rhombohedral Cd5S3Se2 (space group No. 160), (0001) in-plane biaxial strain of -1% by DFT (PBEsol) -> E_strained − E_unstrained 1.533 meV/atom, average of the two in-plane principal stresses (tension taken as positive) -0.948 GPa
AsIIr, 2D form, strained -1.5% along both in-plane axes by PET-OMat-S (machine-learned potential) -> E_strained − E_unstrained 4.070 meV/atom, avg. in-plane σ2D (tension > 0) -1.014 N/m
LaAu (space group Cmcm), +1% biaxial strain in the (001) plane by PET-OMat-S (machine-learned potential) -> E_strained − E_unstrained 1.369 meV/atom, average of the two in-plane principal stresses (tension taken as positive) 0.753 GPa
hexagonal As2PTlZn3 (space group No. 187), (0001) in-plane biaxial strain of +1% by PET-OMat-S (machine-learned potential) -> E_strained − E_unstrained 1.099 meV/atom, average of the two in-plane principal stresses (tension taken as positive) 0.757 GPa
trigonal CdHgS4Zn2 (space group No. 156), (10-10) in-plane biaxial strain of +1% by Stillinger-Weber (force field) -> E_strained − E_unstrained 1.861 meV/atom, average of the two in-plane principal stresses (tension taken as positive) 1.316 GPa
BiCl3 (space group Pm-3m), -1% biaxial strain in the (001) plane by DFT (PBE) -> E_strained − E_unstrained 2.468 meV/atom, average of the two in-plane principal stresses (tension taken as positive) -0.985 GPa
KCd4P3 (space group R-3m), -3% biaxial strain in the (0001) plane by DFT (PBEsol) -> E_strained − E_unstrained 17.35 meV/atom, average of the two in-plane principal stresses (tension taken as positive) -4.124 GPa
monoclinic ReW3 (space group No. 10), (001) in-plane biaxial strain of -1% by PET-MAD-S 1.6 (machine-learned potential) -> E_strained − E_unstrained 4.186 meV/atom, average of the two in-plane principal stresses (tension taken as positive) -4.326 GPa
Ba3SrSn4O12 (space group Pmm2), -2.4% uniaxial strain along [100] by DFT (PBEsol) -> E_strained − E_unstrained 6.248 meV/atom, uniaxial stress σ (positive in tension) -5.906 GPa
MoO5V, 2D form, uniaxial strain εyy = +1%, y in-plane and ⊥ shortest lattice vector by SevenNet-l3i5 (machine-learned potential) -> E_strained − E_unstrained -0.203 meV/atom, in-plane uniaxial stress (+ tensile, − compressive) -0.150 N/m
monoclinic Cd3PbSe2Te2 (space group No. 6), biaxially strained by -2.4% in the (010) plane, cell otherwise fixed by DFT (PBE) -> E_strained − E_unstrained 8.943 meV/atom, average of the two in-plane principal stresses (tension taken as positive) -1.559 GPa
MgO2Pb, 2D form, strained +4% along both in-plane axes by DFT (PBEsol) -> E_strained − E_unstrained 34.50 meV/atom, avg. in-plane σ2D (tension > 0) 9.977 N/m
trigonal HgS2Zn (space group No. 156), biaxially strained by -3.6% in the (0001) plane, cell otherwise fixed by PBE+U -> E_strained − E_unstrained 26.40 meV/atom, average of the two in-plane principal stresses (tension taken as positive) -5.153 GPa
Sb2S3 (space group R-3m), -1.5% biaxial strain in the (0001) plane, other dimensions held by r2SCAN0+D4 (remark: doubtful: it includes the strain energy of another functional's geometry) -> E_strained − E_unstrained 6.244 meV/atom
orthorhombic IrO5W (space group No. 38), (001) in-plane biaxial strain of +1.6% by MACE-MPA-0 (machine-learned potential) -> E_strained − E_unstrained 9.391 meV/atom, average of the two in-plane principal stresses (tension taken as positive) 6.622 GPa
TaNbN2 (space group P-6), -2.4% biaxial strain in the (0001) plane, other dimensions held by DFT (PBE) (remark: doubtful) -> E_strained − E_unstrained 31.49 meV/atom
hexagonal AlInO2Ti4 (space group No. 187), (10-10) in-plane biaxial strain of -1.6% by CHGNet 0.3.0 (machine-learned potential) -> E_strained − E_unstrained 2.512 meV/atom, average of the two in-plane principal stresses (tension taken as positive) -1.856 GPa
β-CuGaO2, biaxially strained by -1.5% in the (100) plane, cell otherwise fixed by DFT (PBEsol) -> E_strained − E_unstrained 4.755 meV/atom, average of the two in-plane principal stresses (tension taken as positive) -4.527 GPa
orthorhombic Fe2Mn (space group No. 69), (010) in-plane biaxial strain of -1.6% by PET-OMat-S (machine-learned potential) -> E_strained − E_unstrained 6.212 meV/atom, average of the two in-plane principal stresses (tension taken as positive) -5.805 GPa
orthorhombic O6PbSrZr2 (space group No. 25), (010) in-plane biaxial strain of +0.8% by DFT (PBE) -> E_strained − E_unstrained 1.166 meV/atom, average of the two in-plane principal stresses (tension taken as positive) 1.687 GPa
Sc2In2Al3N7 (space group R3m), +3% biaxial strain in the (0001) plane, other dimensions held by SevenNet-0 (machine-learned potential) -> E_strained − E_unstrained 25.16 meV/atom, average of the two in-plane principal stresses (tension taken as positive) 12.05 GPa
W2Ag (space group Fmmm), +1.5% uniaxial strain along [100] by PET-OMAD-S (machine-learned potential) -> E_strained − E_unstrained 1.956 meV/atom, uniaxial stress σ (positive in tension) 2.604 GPa
tetragonal Al2Co2Ti (space group No. 139), (001) in-plane biaxial strain of -1% by EAM (force field) -> E_strained − E_unstrained 0.615 meV/atom, average of the two in-plane principal stresses (tension taken as positive) -0.704 GPa
monoclinic Ge3N2P2 (space group No. 6), (001) in-plane biaxial strain of +1% by SevenNet-0 (machine-learned potential) -> E_strained − E_unstrained 0.891 meV/atom, average of the two in-plane principal stresses (tension taken as positive) 0.806 GPa